Computed values

Formula  Symmetry  Theory  Result
InRh4Sb3  Pm, monoclinic  r2SCAN  5s-projected electron count per Sb site in the occupied bands 1.5; occupied Sb 5s band center relative to the Fermi level -10.07 eV; 5p-projected electron count per Sb site in the occupied bands 3.1; occupied Sb 5p band center relative to the Fermi level -4.03 eV
Bi2OS2  P4/nmm  r2SCAN+rVV10  3p-projected electron count per S site in the occupied bands 4.7; VBM-referenced center of mass of the occupied S 3p partial DOS -2.23 eV
Bi2HfIn  R-3m, rhombohedral  r2SCAN+rVV10  5d-projected electron count per Hf site in the occupied bands 3.1; occupied Hf 5d band center relative to the Fermi level -1.99 eV; 5s-projected electron count per In site in the occupied bands 1.4; occupied In 5s band center relative to the Fermi level -4.54 eV; 5p-projected electron count per In site in the occupied bands 1.6; occupied In 5p band center relative to the Fermi level -3.14 eV
C15H14N2O2S  P-1, triclinic  r2SCAN+rVV10  2p-projected electron count per C site in the occupied bands 2.7; VBM-referenced center of mass of the occupied C 2p partial DOS -5.18 eV; 1s-projected electron count per H site in the occupied bands 0.7; VBM-referenced center of mass of the occupied H 1s partial DOS -6.18 eV; 2p-projected electron count per O site in the occupied bands 4.4; VBM-referenced center of mass of the occupied O 2p partial DOS -4.37 eV
InRh4Ta3  Pmma, orthorhombic  r2SCAN  5d-projected electron count per Ta site in the occupied bands 3.8; occupied Ta 5d band center relative to the Fermi level -2.90 eV; 4d-projected electron count per Rh site in the occupied bands 8.3; occupied Rh 4d band center relative to the Fermi level -3.21 eV; 5s-projected electron count per In site in the occupied bands 1.1; occupied In 5s band center relative to the Fermi level -7.18 eV
CGeTiV  P-6m2, hexagonal  r2SCAN  3d-projected electron count per Ti site in the occupied bands 2.9; occupied Ti 3d band center relative to the Fermi level -2.77 eV; 3d-projected electron count per V site in the occupied bands 3.9; occupied V 3d band center relative to the Fermi level -2.64 eV; 4s-projected electron count per Ge site in the occupied bands 1.5; occupied Ge 4s band center relative to the Fermi level -8.94 eV
Al3Hf2Ir2NiZr  Amm2, orthorhombic  r2SCAN  5d-projected electron count per Hf site in the occupied bands 3.0; occupied Hf 5d band center relative to the Fermi level -2.96 eV; 4d-projected electron count per Zr site in the occupied bands 3.0; occupied Zr 4d band center relative to the Fermi level -2.78 eV; 3d-projected electron count per Ni site in the occupied bands 8.9; occupied Ni 3d band center relative to the Fermi level -2.34 eV
MnSn3S6  P21/m  r2SCAN  3d-projected electron count per Mn site in the occupied bands 5.3; VBM-referenced center of mass of the occupied Mn 3d partial DOS -2.76 eV; 5s-projected electron count per Sn site in the occupied bands 1.4; VBM-referenced center of mass of the occupied Sn 5s partial DOS -7.20 eV; 5p-projected electron count per Sn site in the occupied bands 1.8; 3p-projected electron count per S site in the occupied bands 4.7
Ag3Br6I  P21, monoclinic  r2SCAN+rVV10  4d-projected electron count per Ag site in the occupied bands 9.8; VBM-referenced center of mass of the occupied Ag 4d partial DOS -2.78 eV; 5p-projected electron count per I site in the occupied bands 4.4; VBM-referenced center of mass of the occupied I 5p partial DOS -3.22 eV; 4p-projected electron count per Br site in the occupied bands 5.4; VBM-referenced center of mass of the occupied Br 4p partial DOS -2.30 eV
Cs3Ge2RbZn2  Pm, monoclinic  r2SCAN  5p-projected electron count per Cs site in the occupied bands 6.0; VBM-referenced center of mass of the occupied Cs 5p partial DOS -10.38 eV; 4p-projected electron count per Rb site in the occupied bands 6.0; VBM-referenced center of mass of the occupied Rb 4p partial DOS -12.94 eV; 3d-projected electron count per Zn site in the occupied bands 10; VBM-referenced center of mass of the occupied Zn 3d partial DOS -7.10 eV
Cl6GeNa2Pb  R3, rhombohedral  r2SCAN+rVV10  6s-projected electron count per Pb site in the occupied bands 1.9; VBM-referenced center of mass of the occupied Pb 6s partial DOS -6.31 eV; 6p-projected electron count per Pb site in the occupied bands 1.3; 4s-projected electron count per Ge site in the occupied bands 1.9; VBM-referenced center of mass of the occupied Ge 4s partial DOS -5.53 eV; 4p-projected electron count per Ge site in the occupied bands 1.5
Br9Cs3Pb2  P-3m1, trigonal  r2SCAN+rVV10  5p-projected electron count per Cs site in the occupied bands 6.0; occupied Cs 5p band center relative to the Fermi level -7.55 eV; 6s-projected electron count per Pb site in the occupied bands 1.7; occupied Pb 6s band center relative to the Fermi level -7.62 eV; 6p-projected electron count per Pb site in the occupied bands 1.7; 4p-projected electron count per Br site in the occupied bands 5.4
Gd2GeO5  Pnma, orthorhombic  r2SCAN  4p-projected electron count per Ge site in the occupied bands 1.0; VBM-referenced center of mass of the occupied Ge 4p partial DOS -4.17 eV; 2p-projected electron count per O site in the occupied bands 4.9; VBM-referenced center of mass of the occupied O 2p partial DOS -2.13 eV
C7H7NO6Sr  P-1, triclinic  r2SCAN+rVV10  1s-projected electron count per H site in the occupied bands 0.5; VBM-referenced center of mass of the occupied H 1s partial DOS -5.96 eV
PbHClF2  P21/m  r2SCAN  3p-projected electron count per Cl site in the occupied bands 5.5; VBM-referenced center of mass of the occupied Cl 3p partial DOS -1.09 eV; 2p-projected electron count per F site in the occupied bands 5.6; VBM-referenced center of mass of the occupied F 2p partial DOS -3.36 eV
MnRhV2  P4/mmm, tetragonal  r2SCAN  3d-projected electron count per V site in the occupied bands 3.8; occupied V 3d band center relative to the Fermi level -2.24 eV; 3d-projected electron count per Mn site in the occupied bands 5.8; occupied Mn 3d band center relative to the Fermi level -2.68 eV; 4d-projected electron count per Rh site in the occupied bands 8.3; occupied Rh 4d band center relative to the Fermi level -3.51 eV
GaO2Pt  R-3m, rhombohedral  r2SCAN  5d-projected electron count per Pt site in the occupied bands 8.7; occupied Pt 5d band center relative to the Fermi level -2.85 eV; 4s-projected electron count per Ga site in the occupied bands 0.5; occupied Ga 4s band center relative to the Fermi level -8.55 eV; 4p-projected electron count per Ga site in the occupied bands 0.7; occupied Ga 4p band center relative to the Fermi level -6.64 eV
C12H20N6O2  P-1, triclinic  r2SCAN+rVV10  2p-projected electron count per N site in the occupied bands 3.4; VBM-referenced center of mass of the occupied N 2p partial DOS -5.14 eV
C24H32Lu2O22  P-1, triclinic  r2SCAN+rVV10  5d-projected electron count per Lu site in the occupied bands 1.2; VBM-referenced center of mass of the occupied Lu 5d partial DOS -3.95 eV; 4f-projected electron count per Lu site in the occupied bands 14; VBM-referenced center of mass of the occupied Lu 4f partial DOS -1.91 eV; 1s-projected electron count per H site in the occupied bands 0.5; VBM-referenced center of mass of the occupied H 1s partial DOS -6.13 eV
SnTeSe4  P2/m  r2SCAN+rVV10  4p-projected electron count per Se site in the occupied bands 4.4; occupied Se 4p band center relative to the Fermi level -2.55 eV
B2BaBe2CaF2O6  P-3c1, trigonal  r2SCAN  2p-projected electron count per F site in the occupied bands 5.7; VBM-referenced center of mass of the occupied F 2p partial DOS -3.15 eV
La5Y3Se8  R-3m  r2SCAN+rVV10  5d-projected electron count per La site in the occupied bands 2.2; 4f-projected electron count per La site in the occupied bands 0.2; occupied La 4f band center relative to the Fermi level -2.25 eV; 4d-projected electron count per Y site in the occupied bands 2.1; 4p-projected electron count per Se site in the occupied bands 4.5; occupied Se 4p band center relative to the Fermi level -4.75 eV
Co6La12Sr  Im-3, cubic  r2SCAN  5d-projected electron count per La site in the occupied bands 2.3; occupied La 5d band center relative to the Fermi level -1.42 eV; 4f-projected electron count per La site in the occupied bands 0.2; occupied La 4f band center relative to the Fermi level -1.25 eV; 3d-projected electron count per Co site in the occupied bands 7.9; occupied Co 3d band center relative to the Fermi level -1.70 eV
Ba2CoInO5  P21, monoclinic  r2SCAN+U  5p-projected electron count per Ba site in the occupied bands 5.9; VBM-referenced center of mass of the occupied Ba 5p partial DOS -10.45 eV; 3d-projected electron count per Co site in the occupied bands 6.9; VBM-referenced center of mass of the occupied Co 3d partial DOS -4.18 eV; 5s-projected electron count per In site in the occupied bands 0.7; VBM-referenced center of mass of the occupied In 5s partial DOS -4.30 eV
As2Hg3O8  P21/c, monoclinic  r2SCAN  5d-projected electron count per Hg site in the occupied bands 9.8; VBM-referenced center of mass of the occupied Hg 5d partial DOS -4.74 eV; 4s-projected electron count per As site in the occupied bands 0.5; VBM-referenced center of mass of the occupied As 4s partial DOS -8.61 eV; 4p-projected electron count per As site in the occupied bands 1.2; VBM-referenced center of mass of the occupied As 4p partial DOS -4.67 eV
Co6Fe5Ga  Immm, orthorhombic  r2SCAN  4p-projected electron count per Ga site in the occupied bands 2.9; occupied Ga 4p band center relative to the Fermi level -4.20 eV
MgZr5Ru6  Immm  r2SCAN  4d-projected electron count per Zr site in the occupied bands 2.9; occupied Zr 4d band center relative to the Fermi level -2.56 eV; 4d-projected electron count per Ru site in the occupied bands 7.5; occupied Ru 4d band center relative to the Fermi level -2.23 eV
Y13Ag2  P-1  r2SCAN  4d-projected electron count per Y site in the occupied bands 2.1; occupied Y 4d band center relative to the Fermi level -0.95 eV; 4d-projected electron count per Ag site in the occupied bands 9.7; occupied Ag 4d band center relative to the Fermi level -5.00 eV
As2Ce2N2U  C2/m, monoclinic  r2SCAN  2p-projected electron count per N site in the occupied bands 3.6; occupied N 2p band center relative to the Fermi level -3.90 eV
NbS4Tl3  I-43m, cubic  r2SCAN+rVV10  6s-projected electron count per Tl site in the occupied bands 1.9; VBM-referenced center of mass of the occupied Tl 6s partial DOS -3.64 eV; 6p-projected electron count per Tl site in the occupied bands 1.0; 4d-projected electron count per Nb site in the occupied bands 3.8; 3p-projected electron count per S site in the occupied bands 4.5; VBM-referenced center of mass of the occupied S 3p partial DOS -1.63 eV
Ba3Bi2Sb4  C2/m  r2SCAN+rVV10  5p-projected electron count per Ba site in the occupied bands 6.0; occupied Ba 5p band center relative to the Fermi level -14.21 eV; 6s-projected electron count per Bi site in the occupied bands 1.9; occupied Bi 6s band center relative to the Fermi level -10.97 eV; 6p-projected electron count per Bi site in the occupied bands 3.7; occupied Bi 6p band center relative to the Fermi level -2.55 eV
LiNi4Pa  F-43m, cubic  r2SCAN  6d-projected electron count per Pa site in the occupied bands 3.8; occupied Pa 6d band center relative to the Fermi level -3.05 eV; 5f-projected electron count per Pa site in the occupied bands 1.7; occupied Pa 5f band center relative to the Fermi level -1.73 eV; 3d-projected electron count per Ni site in the occupied bands 8.8; occupied Ni 3d band center relative to the Fermi level -2.19 eV